DFT results

Within DFT-LDA, PtCu3Al8 (space group C222) (+1.5% biaxial strain parallel to (001)) is found to have a density of states within about 0.4 eV of the Fermi level of 0.388 states/eV per atom. Zr4SSe6Te (space group P3m1) (-0.5% biaxial strain in the (0001) plane) was studied in DFT-LDA, where its density of states within about 0.4 eV of the Fermi level equals 0.188 states/eV per atom.